We ran r2SCAN+rVV10 on a perovskite SrHfO3 supercell of 8 formula units with 2 Sr replaced by Bi and another 1 Sr removed (cell relaxed to zero stress, most favorable configuration found, in space group Pm) (remark: not checked against measurements) and found that its O contribution to the valence band maximum is 0.80, its Bi contribution to the valence band maximum is 0.16, its CBM Bi fraction is 0.53, its CBM O fraction is 0.32, its CBM Hf fraction is 0.10 and its CBM Sr fraction is 0.05.
When rutile TiO2 with 3 P for Ti and 1 Li for Ti in 16 formula units (lowest arrangement found, stress-free, space group P1) is calculated with r2SCAN+rVV10 (remark: not checked against measurements; the rutile cell can't hold a distortion that may lower it), the O contribution to the valence band maximum is 0.97, the CBM Ti fraction is 0.93 and the CBM O fraction is 0.06.
We ran r2SCAN+rVV10 on (B, H) co-doped anatase TiO2 (1 B_Ti + 1 H_i in 16 f.u.) (most stable of the configurations tested, unstressed, P1 space group) (remark: not checked against measurements) and found that its O contribution to the valence band maximum is 0.96 and its CBM Ti fraction is 0.97.
When (Nd, Al) co-substituted perovskite CaTiO3 (6 Nd on Ca sites and 6 Al on Ti sites per 8 formula units) (single SQS, unstressed, space group Pm) is calculated with r2SCAN+rVV10 (remark: not checked against measurements; 4f levels left out), the O contribution to the valence band maximum is 0.95, the CBM Ti fraction is 0.83 and the CBM O fraction is 0.15.
We ran r2SCAN+rVV10 on perovskite-type BaZrO3 co-doped on the Zr sublattice with 1 Y and 1 Ta per 8 formula units (lowest in energy of the arrangements tried, relaxed to σ_ij = 0, P4/m space group) (remark: not checked against measurements) and found that its O contribution to the valence band maximum is 0.85, its Y contribution to the valence band maximum is 0.11, its CBM Zr fraction is 0.55, its CBM Ta fraction is 0.37 and its CBM O fraction is 0.05.
When anatase TiO2 with 2 Mg for Ti and 4 Sb for Ti in 12 formula units (lowest arrangement found, stress-free, space group P-1) is calculated with r2SCAN+rVV10 (remark: not checked against measurements), the O contribution to the valence band maximum is 0.97, the CBM Ti fraction is 0.89 and the CBM O fraction is 0.09.
When rutile TiO2 with 2 Ga for Ti and 1 Mo for Ti in 16 formula units (lowest arrangement found, stress-free, space group Cm) is calculated with r2SCAN+rVV10 (remark: not checked against measurements), the O contribution to the valence band maximum is 0.98.